Calculated properties

Formula & Symmetry & Method & Result \\
\hline
tetragonal Y-Ru-Cu compound Y$_{3}$RuCu$_{2}$ & P4/mmm & r2SCAN meta-GGA & D$_{calc}$ 6.71 g/cc; formation energy with respect to competing phases 5 meV/atom; cohesive energy 4.70 eV atom⁻¹; electronic density of states at the Fermi level N(E$_{F}$) 0.57 per eV per atom \\
triclinic silver ditungstate & P$\bar{1}$ & r2SCAN meta-GGA & D$_{calc}$ 7.69 g/cc; formation energy with respect to competing phases -7 meV/atom; cohesive energy 5.51 eV atom⁻¹ \\
monoclinic calcium zinc tungsten oxide (Ca$_{2}$ZnWO$_{6}$) & P2$_{1}$/c & r2SCAN meta-GGA & D$_{calc}$ 6.07 g/cc; formation energy with respect to competing phases 16 meV/atom; cohesive energy 5.77 eV atom⁻¹ \\
tetragonal Pt-Be-Zn compound Pt$_{4}$BeZn$_{3}$ & P4/mmm & r2SCAN meta-GGA & D$_{calc}$ 15.20 g/cc; formation energy with respect to competing phases 3 meV/atom; cohesive energy 4.53 eV atom⁻¹; electronic density of states at the Fermi level N(E$_{F}$) 0.20 per eV per atom \\
Y8Sc18GaN27 & P3m1 & r2SCANh & D$_{calc}$ 4.93 g/cc; formation energy with respect to competing phases 83 meV/atom \\
monoclinic actinium cobalt oxide (Ac$_{3}$CoO$_{6}$) & P2$_{1}$/c & r2SCAN+U & D$_{calc}$ 8.71 g/cc; formation energy with respect to competing phases 192 meV/atom \\
Ca2ZnAsN & P21/m & r2SCAN meta-GGA & D$_{calc}$ 3.98 g/cc; formation energy with respect to competing phases -35 meV/atom; cohesive energy 3.71 eV atom⁻¹ \\
monoclinic Ba$_{2}$MoO$_{3}$F$_{4}$ & Cc & r2SCAN meta-GGA & D$_{calc}$ 5.25 g/cc; formation energy with respect to competing phases -28 meV/atom; cohesive energy 5.54 eV atom⁻¹ \\